Computed values

formula  case  method  remark  result
ZrCp(NMe2)3 adsorbed on amorphous SiO2 with 4.1 OH per nm²  coverage 0.69 per nm², intact  r2SCAN+rVV10 in VASP  this method missed its lab check; one small patch, and a learned potential made the glass; the surface is metastable, as it has a lower form; at best metastable, as a reacted form is lower in r2SCAN+rVV10  adsorbate binding energy Eb (more negative = stronger binding) -1.40 eV
AlF adsorbed on Ir(111)  -  r2SCAN+rVV10//rev-vdW-DF2  the same calculation in rev-vdW-DF2 missed its lab check  adsorption energy ΔE_ads (exothermic negative) -4.01 eV; formation energy relative to Al(s), HF(g) and H2(g) -3.56 eV
HCHO adsorbed on bare Rh(111)  coverage 1.01 per nm², intact  RPBE  the same calculation in r2SCAN+rVV10 missed its lab check  adsorbate binding energy Eb (more negative = stronger binding) -0.39 eV
SiCl2I2 adsorbed on Si-terminated t-WSi2(112)  -  optB88-vdW//rev-vdW-DF2  the same calculation in rev-vdW-DF2 missed its lab check; an adsorbate has partly split  adsorption energy ΔE_ads (exothermic negative) -1.78 eV; formation energy ΔEf with respect to gaseous HCl, SiH4, HI and H2 -4.73 eV
SiH(NMe2)3 adsorbed on hydroxylated wurtzite ZnO(10-10), with 3.0 terminal OH, 3.0 bridging OH and 3.0 H2O per nm²  coverage 0.75 per nm², intact  RPBE-D3//r2SCAN+rVV10  not checked against measurements  adsorbate binding energy Eb (more negative = stronger binding) -0.79 eV
HNMe2 adsorbed on hydroxylated rutile SnO2(110), with 4.7 terminal OH and 4.7 bridging OH per nm²  coverage 0.78 per nm², intact  RPBE-D3//r2SCAN+rVV10  not checked against measurements; depends on the slab's thickness  adsorbate binding energy Eb (more negative = stronger binding) -0.67 eV
Al(hfac)Cl2 adsorbed on Al-terminated θ-CuAl2(001)  hfac: hexafluoroacetylacetonate  RPBE//rev-vdW-DF2  the same calculation in rev-vdW-DF2 missed its lab check  adsorption energy ΔE_ads (exothermic negative) -0.77 eV; formation energy (against Al(s), HCl(g), H2O(g), CH4(g), HF(g) and H2(g)) 6.93 eV
AlN(0001) with NH2 on three of every four top Al atoms and NH3 on the fourth, with adsorbed W(CO)6  coverage 1.00 per nm², intact  ωB97M-V//r2SCAN+rVV10  not checked against measurements; the slab has an unscreened polarization field  adsorbate binding energy Eb (more negative = stronger binding) -0.55 eV
HF on Ru(0001) precovered with 0.25 ML O in hcp sites, (2×2) cell  coverage 0.99 per nm², intact  r2SCAN+rVV10  not checked against measurements  adsorbate binding energy Eb (more negative = stronger binding) -0.55 eV
cyclo[CH2CH2CH2CH2CHCH] adsorbed on Mo(111)  -  optB88-vdW//rev-vdW-DF2  the same calculation in rev-vdW-DF2 missed its lab check  adsorption energy ΔE_ads (exothermic negative) -1.52 eV; formation energy ΔEf with respect to gaseous CH4 and H2 3.69 eV
EtCOOH adsorbed on bare C54-TiSi2(001)  coverage 0.64 per nm², intact  optB88-vdW  not checked against measurements; the thin slab distorts; the surface is metastable, as it has a lower form; a bond of the surface opens  adsorbate binding energy Eb (more negative = stronger binding) -2.10 eV
Al(C2H5)3 adsorbate on the NiAl(110) slab with mixed Al–Ni termination and a pre-existing adlayer of 4.3 CO units per nm²  0.94 nm² cell  r2SCAN+rVV10//rev-vdW-DF2  the same calculation in rev-vdW-DF2 missed its lab check on clean surfaces; it may split as it lands  adsorption energy ΔE_ads (exothermic negative) -1.42 eV; change in adsorption energy relative to the clean surface (positive = weaker binding) -0.05 eV